Simulation summary

Ag2Te2O7 in Imma, (010) surface by DFT-r2SCAN -> work function 5.77 eV
(10-12) Hf3GeN2 surface in P6_3/mmc by DFT-r2SCAN -> work function 3.67 eV
(211) Ir7Sc4As6 surface in Im-3m by DFT-r2SCAN -> work function 3.97 eV
(01-11) Al3Pt2 surface in P-3m1 by DFT-r2SCAN -> work function 4.41 eV
(10-10) TiP-type ZrAs surface by DFT-r2SCAN -> work function 4.07 eV
(101) Be2Ru2Th surface in Fddd by DFT-r2SCAN -> work function 4.05 eV
(101) PtSbAs surface in Pnma by DFT (LDA) -> work function 4.87 eV
(100) IrHfAs surface in Pnma by DFT-r2SCAN -> work function 3.69 eV
(110) Al3Sr2O6 surface in I-43m by DFT-r2SCAN -> work function 3.04 eV
(110) TiC53 surface in F-43m by DFT-r2SCAN -> work function 4.60 eV
(001) Au2Mo3Si6 surface in I4/mmm by DFT-r2SCAN -> work function 4.91 eV
(111) Al11AuTi4 surface in I4/mmm by DFT-r2SCAN -> work function 4.51 eV
Zr4IrPt3Au4 in Amm2, (010) surface by DFT (LDA) -> work function 4.73 eV
(11-1) RuZr6O surface in P-1 by DFT-r2SCAN -> work function 4.01 eV
(10-1) Nb5ScC6 surface in C2/m by DFT-r2SCAN -> work function 3.51 eV
(001) GaTa13CsTe4 surface in Pmmm by DFT-r2SCAN -> work function 1.14 eV
(001) MgLaGe surface in P4/nmm by DFT-r2SCAN -> work function 2.67 eV
(110) Sn4LiS8 surface in F-43m by DFT-r2SCAN -> work function 6.35 eV
(110) La2Sb surface in I4/mmm by r2SCAN+rVV10 -> work function 2.85 eV
(001) Pd25Hf5Te8 surface in I4/m by DFT-r2SCAN -> work function 4.65 eV
(011) NbTe2Se2 surface in C2/c by r2SCAN+rVV10 -> work function 4.41 eV
(0001) TaInS2 surface in P-6m2 by r2SCAN+rVV10 -> work function 3.65 eV
(105) Sc5BiTe4 surface in Immm by r2SCAN+rVV10 -> work function 3.25 eV
(210) AlPdBa surface in P2_13 by DFT-r2SCAN -> work function 2.95 eV
(31-1) Co2FeGe4 surface in C2/m by DFT-r2SCAN -> work function 4.57 eV
(221) AlAg2Zr2 surface in P4/mbm by DFT-r2SCAN -> work function 3.94 eV
(111) Ga3Pt3Ge4 surface in Im-3m by DFT-r2SCAN -> work function 4.43 eV
(130) β-WB surface in Cmcm by DFT-PBEsol -> work function 4.93 eV
(001) Zr3Te surface in I-4 by DFT-r2SCAN -> work function 3.23 eV
Mg2Cu3Be in P4332, (110) surface by DFT-r2SCAN -> work function 3.95 eV
(0001) InSc28As24Te8 surface in P-3m1 by r2SCAN+rVV10 -> work function 5.26 eV
(111) Al2RuLi surface in Fm-3m by DFT-r2SCAN -> work function 3.47 eV